* trigonal CdHgZnS3 (No. 156), (11-20) slab, d_slab = 8.2 Å: revPBE IP 5.82 eV
* HfTiO4 (C2/m), (001) surface, 12.9 Å film: r²SCAN IP 7.00 eV
* trigonal ordered In0.5Ga0.5N (No. 156), (11-20) slab, d_slab = 10.1 Å: PBE+D4 IP 5.34 eV
* MoO3-II (P21/m), sheet, 3 layers: r2SCAN+rVV10 IP 8.86 eV; vs experiment: MoO3 (Pnma): ionisation energy 9.5 eV
* lonsdaleite (C) (P63/mmc), (0001) surface, 6.2 Å film, hydrogen-capped: PBE+D3 IP 3.43 eV
* monoclinic ordered BiSbS1.5Te1.5 (No. 8), 2D slab, 1-layer-thick film: PBE+D3(BJ) IP 5.22 eV
* rhombohedral InGaNAs (No. 160), (11-20) slab, d_slab = 7.2 Å: PBEsol IP 4.56 eV
* AlP, (110) film, about 10 Å thick, with As for the outermost P: HSE06@PBE IP 5.91 eV
* BaLa2HfO6, film with its surfaces parallel to the (001) planes, ≈9-Å-thick layer with the outermost La substituted by Sc, indices in the ordered crystal's lattice basis: r2SCAN+rVV10 IP 6.10 eV
* WS2, V_W^{×} defect in a sheet, periodic cell with 36 atoms: HSE06 IP 6.10 eV
* trigonal GaAlNP (No. 156), (11-20) slab, d_slab = 6.9 Å: MS2 IP 5.42 eV
* monoclinic ordered Hf0.75Ti0.25S0.25Se1.75 (No. 8), 2D slab, 1-layer-thick film: PBE IP 5.54 eV